Simulation summary

According to HSE06, Mg2Sr3BaSb4 (Cm) has a calculated lowest direct band-gap energy E_dir of 1.712 eV.
At the HISS level, In4Te2SeS (R3m) shows a calculated lowest direct band-gap energy E_dir of 1.272 eV.
According to optB86b-vdW, NbAl2LiO6 (R3) has a calculated lowest direct band-gap energy E_dir of 3.541 eV.
According to MN15-L, Ga3NPAs (Imm2) (at the lattice parameters of Al3NPAs) has a calculated lowest direct band-gap energy E_dir of 0.378 eV.
At the r²SCAN level, Ca2GeO4 (Fddd) (at the lattice parameters of Sr2GeO4) shows a calculated lowest direct band-gap energy E_dir of 3.902 eV.
At the r²SCAN level, Zn2Mg3S5 (C2/m) shows a calculated lowest direct band-gap energy E_dir of 1.904 eV.
At the r²SCAN level, Mg3BN3 (P4/mmm) shows a calculated lowest direct band-gap energy E_dir of 0.844 eV.
At the HSE06 level, NbAlO4 (P2/c) shows a calculated lowest direct band-gap energy E_dir of 4.905 eV.
According to B1WC, 2H-Ge (+1.5% [0001]/[11-20] shear strain) has a calculated lowest direct band-gap energy E_dir of 0.509 eV.
At the HISS+SOC level, InAl2BP4 (Amm2) shows a calculated lowest direct band-gap energy E_dir of 1.595 eV.
According to MN15-L, Al4GaAs5 (I-4) has a calculated lowest direct band-gap energy E_dir of 2.267 eV.
At the GW (G0W0 from HSE06) level, LaBaH5 (C2/c) shows a calculated lowest direct band-gap energy E_dir of 4.092 eV.
According to PBEsol, BiRuNb (F-43m) has a calculated lowest direct band-gap energy E_dir of 1.480 eV.
At the MS2 level, TiBaO3 (Amm2) (+1.5% [001]/[010] shear strain) shows a calculated lowest direct band-gap energy E_dir of 3.041 eV. Measurements on unstrained TiBaO3 (tetragonal, P4mm) find a smallest direct gap of 3.05 eV (single crystal, 298 K, from k^2 extrapolation, optical absorption edge).
According to HISS, c-Hf3N4 (uniaxial strain ε = +3% along [110]) has a calculated lowest direct band-gap energy E_dir of 2.428 eV, a strain energy of 7.436 meV per atom and a stress along the uniaxial loading direction (positive for tension) of 6.303 GPa. When unstrained Hf3N4 (cubic (c-Hf3N4), I-43d) is measured, the band gap is 1.8 eV.
At the r²SCAN level, SnThLi2Se4 (P2/m) ((001)-plane biaxial strain: -2%) shows a calculated lowest direct band-gap energy E_dir of 1.101 eV.
According to r2SCAN0, YScO4 (Cm) has a calculated lowest direct band-gap energy E_dir of 6.761 eV.
According to RS-DDH, Zn4BeSe3Te2 (Imm2) (uniaxial strain ε = -1.5% along [010]) has a calculated lowest direct band-gap energy E_dir of 2.324 eV.
According to r²SCAN, HgCd2S3 (Cmc2_1) has a calculated lowest direct band-gap energy E_dir of 1.006 eV.
According to HISS, HgCd4S3Te2 (R3m) (+4.5% [11-20]/[1-100] shear strain) has a calculated lowest direct band-gap energy E_dir of 0.519 eV, a strain energy of 4.098 meV per atom and a stress in shear of 0.984 GPa.
At the HSE06 level, As4SeS (P-1) shows a calculated lowest direct band-gap energy E_dir of 0.625 eV.
At the r2SCAN+SOC level, Ag2La2Ba2SeS5 (Cm) shows a calculated lowest direct band-gap energy E_dir of 1.600 eV.
At the HSE06 level, CdAlSbSe (R3m) shows a calculated lowest direct band-gap energy E_dir of 1.230 eV.
At the PBEsol level, Al2In2AsP3 (P3m1) shows a calculated lowest direct band-gap energy E_dir of 0.987 eV.
According to HSE06, AgYCs2Br6 (Fm-3m) has a calculated lowest direct band-gap energy E_dir of 4.932 eV.
According to PBEsol, Al2Ga3N4P (Cm) ((010)-plane biaxial strain: +1%) (remark: doubtful: the gap is so narrow that the bands may be crossed or inverted) has a calculated lowest direct band-gap energy E_dir of 0.223 eV.
According to HSE06+D3(BJ), AlCuCOCl4 (P-1) (uniaxial strain ε = +0.5% along [100]) (remark: doubtful: the cell may not be fully relaxed) has a calculated lowest direct band-gap energy E_dir of 5.538 eV.
At the B3LYP level, HgCd3Se4 (P-43m) shows a calculated lowest direct band-gap energy E_dir of 1.274 eV.
According to HISS+SOC, ZnHg2CdTe4 (P-4m2) has a calculated lowest direct band-gap energy E_dir of 0.827 eV.
At the HISS level, AlIn4PSb4 (R3m) (remark: doubtful) shows a calculated lowest direct band-gap energy E_dir of 0.358 eV.
At the HSE06 level, CsK4CuO2Se (P4/mmm) shows a calculated lowest direct band-gap energy E_dir of 2.594 eV.
At the SCAN level, SnNaSb (R3m) (remark: doubtful: the gap is so narrow that the bands may be crossed or inverted) shows a calculated lowest direct band-gap energy E_dir of 0.302 eV.